* GaAl3P4 [P-43m], Mo on Ga's site, an ordered alloy: HSE06 nearest-neighbour Mo–P distance, charge state +1 2.37 angstrom, molybdenum displacement from the lattice site in the +1 charge state 0.01 angstrom, nearest-neighbour Mo–P distance, charge state 0 2.41 angstrom, molybdenum displacement from the lattice site in the 0 charge state 0.08 angstrom, nearest-neighbour Mo–P distance, charge state -1 2.45 angstrom, molybdenum displacement from the lattice site in the -1 charge state 0.01 angstrom